In₅Sn (space group C2/m), under biaxial strain of +1.5% in the (010) plane | DFT-PBE | cell volume per atom 28.2 Å3/atom